Calculated properties

| Formula | Symmetry | Method | Mean Bader charge (Sr) [e] | Mean Bader charge (Ir) [e] | Mean Bader charge (O) [e] |
|---|---|---|---|---|---|
| Sr₂Ir₂O₇ | Fd-3m | r²SCAN | 1.60 | 2.05 | -1.04 |